compound, space group, case, functional, remark, result
monoclinic Al4TiO8(71-1), "C2/m, monoclinic", terminated by Al4TiO8 over Al4TiO8, r2SCAN meta-GGA, -, Δz of surface Ti (positive away from the slab center) -0.24 Å
orthorhombic Fe5Ir(010), "Cmmm, orthorhombic", terminated by 2 Fe over FeIr, r2SCAN meta-GGA, -, Δz of surface Fe (positive away from the slab center) -0.05 Å
Ni3Sn2, Pnma, "(100) surface, ending in Sn over NiSn", r2SCAN meta-GGA, -, Δz of surface Sn (positive away from the slab center) -0.01 Å
CdInSbTe, R3m, "(11-20) surface, ending in CdInSbTe over CdInSbTe", r2SCAN+rVV10, -, Δz of surface Te (positive away from the slab center) 0.17 Å; Δz of surface In (positive away from the slab center) -0.59 Å; Δz of surface Sb (positive away from the slab center) 0.35 Å; Δz of surface Cd (positive away from the slab center) -0.56 Å
cubic CaIn(111), "Pm-3m, cubic", terminated by a half-occupied layer of In over Ca, r2SCAN meta-GGA, -, Δz of surface In (positive away from the slab center) -0.25 Å
L12 triiron aluminide(110), -, terminated by a half-occupied layer of Fe over FeAl, r2SCAN meta-GGA, -, Δz of surface Fe (positive away from the slab center) -0.17 Å
orthorhombic potassium perbromate(001), "Pnma, orthorhombic", terminated by O over O and K, r2SCAN meta-GGA, -, Δz of surface O (positive away from the slab center) 0.02 Å
orthorhombic BaSrSi(100), "Pnma, orthorhombic", terminated by Ba over Sr, r2SCAN meta-GGA, "The ionisation energy lies outside the usual range, so it may be wrong", Δz of surface Ba (positive away from the slab center) -0.28 Å
CuAu-ordered Ga0.5Al0.5As(112), "P-4m2, tetragonal", terminated by GaAlAs2 over GaAlAs2, r2SCAN meta-GGA, -, Δz of surface As (positive away from the slab center) 0.22 Å; Δz of surface Al (positive away from the slab center) -0.46 Å; Δz of surface Ga (positive away from the slab center) -0.46 Å
monoclinic Pb3SI3Br(100), "P21/m, monoclinic", terminated by I over I and Pb, r2SCAN+rVV10, -, Δz of surface I (positive away from the slab center) 0.07 Å
cubic SmCu4Ag(110), "F-43m, cubic", terminated by a half-occupied layer of Cu over SmCu2Ag, r2SCAN meta-GGA, -, Δz of surface Cu (positive away from the slab center) -0.21 Å
Ba4Ti3O10, Fmm2, "(110) surface, ending in half a plane of O over half a plane of O, BaO, Ti, half a plane of O and BaO", r2SCAN meta-GGA, -, Δz of surface O (positive away from the slab center) -0.26 Å